Calculated properties

| Compound | Functional | Remark | Result |
|---|---|---|---|
| β-(In$_{0.125}$Ga$_{0.875}$)$_{2}$O$_{3}$/β-Al$_{0.25}$In$_{0.5}$Ga$_{1.25}$O$_{3}$ on a ($\bar{2}$01) β-Al$_{0.25}$In$_{0.5}$Ga$_{1.25}$O$_{3}$ substrate | a dielectric-dependent hybrid + SOC | - | conduction band step from β-(In0.125Ga0.875)2O3 to β-Al0.25In0.5Ga1.25O3 0.136 eV; calculated energy gap of β-(In0.125Ga0.875)2O3 4.600 eV; calculated energy gap of β-Al$_{0.25}$In$_{0.5}$Ga$_{1.25}$O$_{3}$ 4.548 eV |
| cubic NiAl(110)/cubic MnO(100) interface | r2SCAN+rVV10 | - | shortest interatomic distance across the interface 1.88 angstrom; interface dipole barrier 1.47 eV |
| Pd(001) on polar orthorhombic hafnia-type ZrO$_{2}$(210) | r2SCAN+rVV10 | - | interface distance d$_{int}$ 1.95 angstrom |
| I4/mmm CaO2(001) on R-3m NaTmS2(0001) | r2SCAN+rVV10 | - | W$_{sep}$ 0.38 J m-2; shortest interatomic distance across the interface 2.16 angstrom; interface dipole barrier 0.55 eV |
| cubic ScSb(100)/monoclinic ZrO$_{2}$(111) interface | r2SCAN+rVV10 | this method failed a lab check: work of separation | W$_{sep}$ 0.96 J m-2 |
| monoclinic Ba$_{2}$ZnO$_{3}$(010) with a half-Heusler LiAlSi(110) overlayer | r2SCAN+rVV10 with HSE06 band edges | - | valence band step from Ba$_{2}$ZnO$_{3}$ to LiAlSi 0.95 eV; conduction band step from Ba$_{2}$ZnO$_{3}$ to LiAlSi -3.05 eV |
| WSeS on HfSSe | r2SCAN+rVV10 with HSE06 band edges | this method failed a lab check: barrier for holes | valence band step from WSeS to HfSSe -0.292 eV |
| tetragonal ZnSiAs$_{2}$(110) contacted by trigonal ZrTe$_{2}$(0001) | r2SCAN+rVV10 with HSE06 band edges | this method failed a lab check: a barrier's change between two metals on one substrate | n-type Schottky barrier 1.20 eV; p-type Schottky barrier 0.49 eV |